Simulation summary

crystal	symmetry	system	theory	remark	result
A15 Mo3Pt	Pm-3n	-	LDA	doubtful: the average over energy may be far from the value at the Fermi level itself, and can even change the other way	DOS within ~0.2 eV of EF 0.986 states/eV per atom
ZrZn2Sb	I-4m2	-	OFR2	-	DOS within ~0.2 eV of EF 0.376 states/eV per atom; Fermi velocity averaged over the Fermi surface 5.076 10⁵ m/s
NiAuBi3	P2_1/m	under +2.25% shear between [010] and [001]	PBEsol	-	DOS within ~0.2 eV of EF 0.451 states/eV per atom; total energy per atom referenced to zero strain 0.398 meV atom⁻¹; σ_shear 0.263 GPa
In3BN2P2	P-4m2	biaxially strained by +1.5% in the (001) plane, cell otherwise fixed	PBEsol	-	DOS within ~0.2 eV of EF 0.118 states/eV per atom; total energy per atom referenced to zero strain 5.469 meV atom⁻¹; ⟨σ∥⟩ (tension positive) 3.429 GPa
AuCu5Sn2	Amm2	-	optB86b-vdW	doubtful	DOS within ~0.2 eV of EF 0.273 states/eV per atom
SnGe	P4/nmm	-	PBEsol	-	DOS within ~0.2 eV of EF 0.460 states/eV per atom; Fermi velocity averaged over the Fermi surface 11.34 10⁵ m/s; Drude ħω_p (rms average over x, y and z) 10.31 eV; free-carrier plasma energy in the ab plane 10.78 eV; Drude ħω_p (c-axis component) 9.324 eV; mean ρ0 × λ over crystal directions 6.455 10⁻¹⁶ Ω m²
LaPt5P	P4/mmm	-	HSE06	-	DOS within ~0.2 eV of EF 0.338 states/eV per atom
W3Si4	I4/mmm	-	r2SCAN	-	DOS within ~0.2 eV of EF 0.171 states/eV per atom
MoSi	P4/nmm	keeping the MoAl lattice	LDA	-	DOS within ~0.2 eV of EF 0.338 states/eV per atom; Fermi velocity averaged over the Fermi surface 3.861 10⁵ m/s
MgTiAu2	P6_3/mmc	keeping the MgScAu2 lattice	PBEsol+SOC	-	DOS within ~0.2 eV of EF 0.742 states/eV per atom
VRuRhPt	Pmmm	-	LDA	-	DOS within ~0.2 eV of EF 0.582 states/eV per atom; Fermi velocity averaged over the Fermi surface 4.776 10⁵ m/s
Sn3SiGe4	Cm	-	LDA	-	DOS within ~0.2 eV of EF 0.072 states/eV per atom
RuPtO4	Cmmm	-	WC	-	DOS within ~0.2 eV of EF 0.634 states/eV per atom
Ba2GaSi3	Pmm2	-	rev-vdW-DF2	-	DOS within ~0.2 eV of EF 0.465 states/eV per atom
MoAu	Pmmn	keeping the TaAu lattice	rMS-RPBEl	-	DOS within ~0.2 eV of EF 0.762 states/eV per atom
Ti2TaW5	C2/m	+4.5% biaxial strain in the (001) plane, other dimensions held	PBEsol	-	DOS within ~0.2 eV of EF 0.944 states/eV per atom; total energy per atom referenced to zero strain 94.27 meV atom⁻¹; ⟨σ∥⟩ (tension positive) 19.38 GPa